Simulation summary

- elpasolite Cs2NaBiF6: r²SCAN electronic permittivity by r2SCAN 2.43
- Ra(PF6)2 (P-4m2, no. 115): r²SCAN electronic permittivity by r2SCAN 1.83
- potassium hexafluorobromate(V) (F-43m, no. 216): r²SCAN electronic permittivity by r2SCAN 1.94
- potassium hydrogen carbonate (P-1, no. 2): r²SCAN electronic permittivity by r2SCAN 2.24
- Na3BiZn2O6 (C2/m): r²SCAN electronic permittivity by r2SCAN 3.82
- alpha-barium aluminum pentafluoride: r²SCAN electronic permittivity by r2SCAN 2.21
- NaSO3F·H2O (Cc, no. 9): r²SCAN electronic permittivity by r2SCAN 2.03
- Pb2Th5O12 (I4/mmm): r²SCAN electronic permittivity by r2SCAN 4.88